## bond-breaking step CH3CH2OH* → CH3CH2O* + hydrogen adatom on ruthenium (0001) with a preadsorbed CO density of 9.8 nm⁻², 1.02 nm² cell
rev-vdW-DF2 results
remark: the barrier may be too high, as the path starts above the reactants' lowest state
length of the breaking O-H bond in the transition state: 1.38 angstrom
magnitude of the TS imaginary frequency with the slab atoms held fixed: 1117 cm-1
transition-state net Bader charge of the adsorbate: -0.12 e
ZPE difference between transition state and initial state: -0.23 eV

## bond-breaking step H2O* → OH* + H* on chlorine-precovered molybdenum (110), 5.3 Cl nm⁻², 1.12 nm² cell
rev-vdW-DF2 results
length of the breaking O-H bond in the transition state: 1.24 angstrom
magnitude of the TS imaginary frequency with the slab atoms held fixed: 1271 cm-1
transition-state net Bader charge of the adsorbate: -0.39 e
ZPE difference between transition state and initial state: -0.19 eV

## the reaction CHOH* → HCO* + H* on Al/Ru-terminated RuAl(110)
rev-vdW-DF2 results
remark: further bonds break past the saddle
length of the breaking O-H bond in the transition state: 1.29 angstrom
magnitude of the TS imaginary frequency with the slab atoms held fixed: 1271 cm-1
transition-state net Bader charge of the adsorbate: -0.36 e
ZPE difference between transition state and initial state: -0.16 eV